First-principles data

Si(100)-(2×1) passivated with one H per dimer atom (two per dimer) at an adsorbed HF coverage of 0.8 per nm², removal of one surface atom as SiHF(g), 1.18 nm² cell by rev-vdW-DF2//r2SCAN+rVV10 (remark: not checked against measurements; a rebuilt layer, which a real surface needn't reach; an upper bound) → removal energy at the easiest site found, with any ligands taken from the surface 3.77 eV